Q: What does DFT (PBEsol) give for lutetium dicarbide (LuC2) (space group C2/c, monoclinic)?
A: The bulk modulus K is 114 GPa.

Q: What does DFT (r2SCAN) give for Ir3AgCu2Al2 (space group Pmmm)?
A: The bulk modulus K is 216 GPa.

Q: What does DFT (PBEsol) give for ScAgZn4 (space group P6_3mc, hexagonal)?
A: The bulk modulus K is 99 GPa.

Q: What does MACE-MPA-0 (machine-learned potential) give for TlPrS2 (space group R-3m, rhombohedral)?
A: The bulk modulus K is 38 GPa.

Q: What does MACE-MPA-0 (machine-learned potential) give for Ba4AsCl5 (space group Immm)?
A: The bulk modulus K is 26 GPa.

Task: estimate the SevenNet-0+D3(BJ) (machine-learned potential) result for CsCdCO3F (space group P-6m2).
Answer: bulk modulus K 58 GPa

Q: What does DFT (r2SCAN) give for MgZr3N4 (space group Pm-3m, cubic) (remark: doubtful)?
A: The bulk modulus K is 244 GPa.

Task: estimate the hybrid DFT (HSE06) result for Lu3In5 (space group Cmmm, orthorhombic).
Answer: bulk modulus K 60 GPa

Q: What does hybrid DFT (HSE06) give for GeZrO3 (space group R3m, rhombohedral)?
A: The bulk modulus K is 120 GPa.

Q: What does hybrid DFT (HSE06) give for Ti6CuP2 (space group P-62m, hexagonal)?
A: The bulk modulus K is 162 GPa.

Task: estimate the PET-OMat-S (machine-learned potential) result for ZrRhPdCo (space group Pmmm, orthorhombic).
Answer: bulk modulus K 164 GPa

Task: estimate the SevenNet-0 (machine-learned potential) result for CaCu2Se2 (space group P-3m1, trigonal).
Answer: bulk modulus K 60 GPa

Q: What does MACE-MPA-0 (machine-learned potential) give for Nb2TaVGe2 (space group Immm)?
A: The bulk modulus K is 175 GPa.

Q: What does DFT (PBEsol) give for CoCuAs (space group F-43m, cubic)?
A: The bulk modulus K is 157 GPa.

Task: estimate the SevenNet-0 (machine-learned potential) result for TaCoGe2 (space group P4/nmm, tetragonal) (with the lattice vectors of HfCoGe2).
Answer: bulk modulus K 144 GPa

Task: estimate the PET-OMat-S (machine-learned potential) result for FeCo4In5 (space group P4/mmm, tetragonal).
Answer: bulk modulus K 103 GPa

Task: estimate the hybrid DFT (HSE06) result for Nb2Co2GaBi (space group I-42d, tetragonal).
Answer: bulk modulus K 172 GPa

Task: estimate the optB88-vdW result for Ti2MoPt (space group P4/mmm, tetragonal).
Answer: bulk modulus K 188 GPa

Task: estimate the MACE-MPA-0 (machine-learned potential) result for ordered Ta1.5Nb1.5In (space group I4mm, tetragonal).
Answer: bulk modulus K 143 GPa

Task: estimate the DFT (r2SCAN) result for W3Ru4Ti (space group I4/mmm, tetragonal).
Answer: bulk modulus K 291 GPa

Q: What does SevenNet-l3i5 (machine-learned potential) give for CdAu2Ga (space group P63/mmc)?
A: The bulk modulus K is 86 GPa.

Task: estimate the SevenNet-l3i5+D3(BJ) (machine-learned potential) result for Ca6SO2I6 (space group P-31m, trigonal).
Answer: bulk modulus K 26 GPa

Q: What does MACE-MPA-0 (machine-learned potential) give for PdCd2 (space group C2/m, monoclinic)?
A: The bulk modulus K is 74 GPa.

Q: What does PET-MAD-S 1.6 (machine-learned potential) give for La2BiTe (space group Cmme)?
A: The bulk modulus K is 48 GPa.